First-principles data

hexagonal Ac(OH)<sub>3</sub> (space group P6<sub>3</sub>/m) by DFT (r2SCAN) -> electric field gradient V<sub>zz</sub> at Ac -10.6 ×10²¹ V/m², electric field gradient asymmetry η at the actinium nucleus 0.00, electric field gradient V<sub>zz</sub> at O 13.5 ×10²¹ V/m², electric field gradient asymmetry η at the oxygen nucleus 0.03, absolute value of eQV_zz/h at the oxygen nucleus 8.39 MHz, position of the highest-frequency peak in the oxygen NQR spectrum 2.52 MHz
rhombohedral SrCaSn<sub>6</sub> (space group R-3m) by DFT (r2SCAN) -> ħω_p (intraband, unscreened) 3.37 eV, unscreened plasma energy (minimum over polarisation directions) 3.32 eV, position of the lowest plasmon resonance 12.72 eV, LSPR quality factor −ε′/ε″ (λ = 633 nm) 0.62, solar-weighted absorptance of an optically thick sample 29 %, daylight transmittance of a 10 nm film 16 %
orthorhombic KBaPS<sub>4</sub> (space group Pnma) by r²SCAN+rVV10 -> hole effective mass along [010] 0.54 mₑ, a-axis hole mass m<sub>h</sub>,a 3.0 mₑ, effective hole mass along the crystallographic c axis 7.2 mₑ
monoclinic Cs<sub>2</sub>SrCu<sub>2</sub>I<sub>6</sub> (space group C2/m) by r²SCAN+rVV10 -> calculated minimum direct band gap with spin-orbit coupling 2.40 eV
orthorhombic Ti<sub>6</sub>WAl<sub>5</sub> (space group Cmmm) by DFT (r2SCAN) -> Ti 3d PDOS at E<sub>F</sub> (states/eV/Ti atom) 1.33, W 5d PDOS at E<sub>F</sub> (states/eV/W atom) 0.50, Al 3p PDOS at E<sub>F</sub> (states/eV/Al atom) 0.22
tetragonal LaNi<sub>2</sub>Zn<sub>4</sub> (space group P4<sub>2</sub>/mnm) by DFT (r2SCAN) (remark: metallic, and in good metals electrons carry most of the heat) -> Pugh ratio (K/G) 3.02, longitudinal speed of sound 4.38 km s⁻¹, shear sound velocity 2.10 km s⁻¹, average speed of sound 2.36 km s⁻¹, Debye temperature (Θ<sub>D</sub>) 281 K, lower limit of lattice thermal conductivity 0.76 W m-1 K-1
orthorhombic SrCu<sub>5</sub>As<sub>2</sub> (space group Immm) by DFT (r2SCAN) -> Bader partial charge averaged over Sr sites 1.39 e, Bader partial charge averaged over Cu sites 0.03 e, Bader partial charge averaged over As sites -0.76 e
monoclinic CsCu<sub>3</sub>Zn<sub>2</sub>V<sub>2</sub>O<sub>10</sub>Cl (space group C2) by DFT (r2SCAN) -> net magnetic moment μ 0.00 μB/atom
SrAu2Zn (space group Pnma) by DFT (r2SCAN) -> maximum ρλ over the transport axes 26.2 ×10⁻¹⁶ Ω m²
BaTi2F10 (space group C2/c) by DFT (r2SCAN) -> rigidity modulus 21.2 GPa, Young modulus 55.9 GPa, Poisson coefficient 0.32, mass density 3.95 g/cm3, inverse volume compressibility 51.4 GPa, universal elastic anisotropy index 2.0
tetragonal Ru<sub>2</sub>VGa (space group P4/mmm) by DFT (r2SCAN) -> absolute value of eQV_zz/h at the vanadium nucleus 2.52 MHz, position of the highest-frequency peak in the vanadium NQR spectrum 0.539 MHz, electric field gradient V<sub>zz</sub> at Ga -2.71 ×10²¹ V/m², electric field gradient asymmetry η at the gallium nucleus 0.00, absolute value of eQV_zz/h at the gallium nucleus 11.2 MHz, position of the highest-frequency peak in the gallium NQR spectrum 5.61 MHz
MnPtZnGa (space group I-4m2) by DFT (r2SCAN) -> λ<sub>dip</sub> (reflectance) 720 nm, reflectivity at the bottom of the spectral dip 51 %